{"compound": "barium iron oxide (Ba2Fe2O5)", "space_group": "P4/mmm", "system": "uudd state", "method": "DFT-r2SCAN", "remark": "doubtful", "total energy with respect to the ferromagnetically initialised state [meV per Fe atom]": -100.8}
{"compound": "Sr2FeO4", "space_group": "I4/mmm", "system": "spins 90° spiral", "method": "DFT-PBEsol", "remark": "doubtful", "total energy with respect to the ferromagnetically initialised state [meV per Fe atom]": 89.43}
{"compound": "lanthanum iron oxide (LaFeO3)", "space_group": "R-3c", "system": "↑↓↑↓ spin order", "method": "PBEsol+U", "remark": "doubtful", "total energy with respect to the ferromagnetically initialised state [meV per Fe atom]": -285.8}
{"compound": "FeCuAl", "space_group": "P4/nmm", "system": "spins up-down-up-down", "method": "SCAN+rVV10", "remark": "doubtful", "total energy with respect to the ferromagnetically initialised state [meV per Fe atom]": 390.4}
{"compound": "Ta-Fe compound TaFe", "space_group": "Pm-3m", "system": "uudd state", "method": "PBEsol+SOC", "remark": "doubtful", "total energy with respect to the ferromagnetically initialised state [meV per Fe atom]": 57.69}
{"compound": "CuFeCoSnGe", "space_group": "Pmma", "system": "↑↓↑↓ spin order", "method": "DFT-r2SCAN", "remark": "doubtful", "total energy with respect to the ferromagnetically initialised state [meV per Fe atom]": 38.40}
{"compound": "Ti-Fe-In compound TiFe2In", "space_group": "P4/mmm", "system": "90° spin-spiral state", "method": "DFT (LDA)", "remark": "doubtful: it includes the strain energy of another functional's geometry", "total energy with respect to the ferromagnetically initialised state [meV per Fe atom]": 6.524}
{"compound": "Fe-Rh-Pd compound FeRhPd2", "space_group": "P4/mmm", "system": "collinear up-up-down state", "method": "DFT-PBEsol", "remark": "doubtful", "total energy with respect to the ferromagnetically initialised state [meV per Fe atom]": 43.84}
{"compound": "CaFeTeO6", "space_group": "P312", "system": "collinear up-up-down state", "method": "DFT-PBEsol", "remark": "doubtful", "total energy with respect to the ferromagnetically initialised state [meV per Fe atom]": 5.135}
{"compound": "Fe-Bi compound FeBi2", "space_group": "I4/mcm", "system": "uudd state", "method": "DFT (LDA)", "remark": "doubtful", "total energy with respect to the ferromagnetically initialised state [meV per Fe atom]": 110.5}
{"compound": "Fe6Al2O", "space_group": "Fm-3m", "system": "spins 120° order", "method": "DFT (LDA)", "remark": "doubtful", "total energy with respect to the ferromagnetically initialised state [meV per Fe atom]": 25.32}
{"compound": "langasite-type Sr3Fe3Si2NbO14", "system": "120° spin structure", "method": "DFT-PBEsol", "total energy with respect to the ferromagnetically initialised state [meV per Fe atom]": -72.32}
{"compound": "RuFe2AlC", "space_group": "P4/mmm", "system": "spins up-up-down", "method": "DFT-r2SCAN", "remark": "doubtful", "total energy with respect to the ferromagnetically initialised state [meV per Fe atom]": -3.979}
{"compound": "sodium iron hydride (NaFeH3)", "space_group": "P63/mmc", "system": "↑↓↑↓ spin order", "method": "DFT (LDA)", "remark": "doubtful", "total energy with respect to the ferromagnetically initialised state [meV per Fe atom]": 5.944}
{"compound": "Fe", "space_group": "Fm-3m", "system": "uudd state", "method": "AM05", "remark": "doubtful: it includes the strain energy of another functional's geometry", "total energy with respect to the ferromagnetically initialised state [meV per Fe atom]": -13.28}
{"compound": "magnesium iron oxide (Mg2FeO4)", "space_group": "Cmmm", "system": "collinear up-up-down state", "method": "DFT (LDA)", "remark": "doubtful: the smearing may have much effect on the result", "total energy with respect to the ferromagnetically initialised state [meV per Fe atom]": 3.802}
{"compound": "FeCoC", "space_group": "P2/m", "system": "spins up-up-down-down", "method": "DFT-r2SCAN", "remark": "doubtful", "total energy with respect to the ferromagnetically initialised state [meV per Fe atom]": 32.05}
{"compound": "barium scandium iron oxide (Ba2ScFeO6)", "space_group": "P4/mmm", "system": "collinear up-up-down state", "method": "BEEF-vdW", "remark": "doubtful", "total energy with respect to the ferromagnetically initialised state [meV per Fe atom]": 61.64}
{"compound": "Na2Fe2OSe2", "space_group": "I4/mmm", "system": "uudd state", "method": "DFT (LDA)", "remark": "doubtful", "total energy with respect to the ferromagnetically initialised state [meV per Fe atom]": -3.339}
{"compound": "Zr2FeIr", "space_group": "P4/mmm", "system": "spins up-up-down", "method": "DFT-r2SCAN", "remark": "doubtful", "total energy with respect to the ferromagnetically initialised state [meV per Fe atom]": 57.56}
{"compound": "Fe-Ru-Ni-Cu compound Fe2RuNi2Cu", "space_group": "C2", "system": "collinear up-up-down state", "method": "DFT-HSE06", "remark": "doubtful", "total energy with respect to the ferromagnetically initialised state [meV per Fe atom]": 151.0}
{"compound": "iron palladium selenide (FePdSe4)", "space_group": "C2/m", "system": "120° spin-spiral state", "method": "DFT (LDA)", "remark": "doubtful", "total energy with respect to the ferromagnetically initialised state [meV per Fe atom]": 19.14}
{"compound": "Nb-Fe-Rh compound NbFe4Rh", "space_group": "F-43m", "system": "uudd state", "method": "DFT-r2SCAN", "remark": "doubtful", "total energy with respect to the ferromagnetically initialised state [meV per Fe atom]": 427.7}
{"compound": "L12 Fe3Ga", "system": "collinear up-up-down state", "method": "DFT-HSE06", "remark": "doubtful", "total energy with respect to the ferromagnetically initialised state [meV per Fe atom]": 378.3}